Calculated properties

KZnInSe<sub>3</sub> (Cmcm, orthorhombic) / r2SCAN meta-GGA / E<sub>f</sub>: -0.97 eV/atom
Hf<sub>3</sub>Cu<sub>4</sub>Ge<sub>2</sub> (P-62m, hexagonal), (11-20) slab, slab: large / r2SCAN meta-GGA / E<sub>ad</sub> of F using r²SCAN: -2.69 eV
ZnSnN<sub>2</sub> (Pmc2<sub>1</sub>, orthorhombic) / r2SCAN meta-GGA / total magnetic moment per atom: 0.00 μB per atom
kalsilite (KAlSiO4) (P63) / the Bethe-Salpeter equation (on r2SCAN's bands) / lowest singlet exciton binding energy from the Bethe–Salpeter equation: 1.086 eV / energy spacing from the lowest singlet exciton (S<sub>1</sub>) to the first nondark one: 0.000 meV / energy of the lowest singlet exciton relative to the lowest triplet: 120.4 meV